melt-quenched amorphous InGaZnO4 (quench rate 3 K/ps), Ga atom (bonded to 5 O; to 4 O without the defect; 3.67 Å from the defect) at an O vacancy (charge 0; the missing O was bonded to 2 In and 1 Zn; nearest metals In at 1.8 Å, In at 1.9 Å, Zn at 2.0 Å, Ga at 3.0 Å and Zn at 3.4 Å); r²SCAN (remark: such values missed their lab check; a learned potential made the glass); C_Q(⁷¹Ga) -15.2 MHz; η (EFG) 0.72